{"compound": "monoclinic Pb₂CdSn₃S₆", "space_group": "C2/m", "method": "HSE06 hybrid DFT", "onset of strong absorption (10 per μm) [eV]": 1.602, "reflectance at 589 nm [%]": 50.46, "refractive index at 589 nm": 5.325, "extinction coefficient at 589 nm": 1.729, "refractive index at 193 nm": 1.010, "extinction coefficient at 193 nm": 1.929}
{"compound": "orthorhombic SnSe", "space_group": "Pnma", "method": "DD-RSH-CAM", "onset of strong absorption (10 per μm) [eV]": 1.619, "reflectance at 589 nm [%]": 47.52, "refractive index at 589 nm": 4.911, "extinction coefficient at 589 nm": 1.577, "refractive index at 193 nm": 1.010, "extinction coefficient at 193 nm": 2.334, "lab value": "refractive index = 3.595 (long-wavelength limit, n infinity)"}
{"compound": "MgZnGa2Al2O8", "space_group": "Imm2", "system": "-1% biaxial strain in the (001) plane", "method": "HSE06 hybrid DFT", "onset of strong absorption (10 per μm) [eV]": 6.377, "reflectance at 589 nm [%]": 7.168, "refractive index at 589 nm": 1.731, "extinction coefficient at 589 nm": 0.000, "refractive index at 193 nm": 1.958, "extinction coefficient at 193 nm": 0.159}
{"compound": "orthorhombic SnGe₃Se₃Te", "space_group": "Amm2", "system": "+2% biaxial (100) strain at constant perpendicular cell length", "method": "mBJ", "onset of strong absorption (10 per μm) [eV]": 1.119, "reflectance at 589 nm [%]": 62.16, "refractive index at 589 nm": 5.047, "extinction coefficient at 589 nm": 4.096, "refractive index at 193 nm": 1.085, "extinction coefficient at 193 nm": 1.971}
{"compound": "LaSiO", "space_group": "R-3m", "method": "r2SCAN meta-GGA", "onset of strong absorption (10 per μm) [eV]": 1.772, "reflectance at 589 nm [%]": 35.05, "refractive index at 589 nm": 3.595, "extinction coefficient at 589 nm": 1.012, "refractive index at 193 nm": 1.827, "extinction coefficient at 193 nm": 1.696}
{"compound": "monoclinic Ba₂P₂O₇", "space_group": "C2/m", "method": "HSE06 hybrid DFT", "onset of strong absorption (10 per μm) [eV]": 7.838, "reflectance at 589 nm [%]": 5.473, "refractive index at 589 nm": 1.611, "extinction coefficient at 589 nm": 0.000, "refractive index at 193 nm": 1.774, "extinction coefficient at 193 nm": 0.000}
{"compound": "rhombohedral LiCa₂AgCl₆", "space_group": "R3", "system": "under 2 GPa pressure", "method": "LAK", "onset of strong absorption (10 per μm) [eV]": 5.830, "reflectance at 589 nm [%]": 8.012, "refractive index at 589 nm": 1.790, "extinction coefficient at 589 nm": 0.000, "refractive index at 193 nm": 2.173, "extinction coefficient at 193 nm": 0.360}
{"compound": "monoclinic Cu₂SiSe₃", "space_group": "Cc", "system": "+1.5% (100) biaxial strain", "method": "r2SCAN meta-GGA", "onset of strong absorption (10 per μm) [eV]": 1.369, "reflectance at 589 nm [%]": 31.31, "refractive index at 589 nm": 3.280, "extinction coefficient at 589 nm": 0.885, "refractive index at 193 nm": 2.439, "extinction coefficient at 193 nm": 1.866}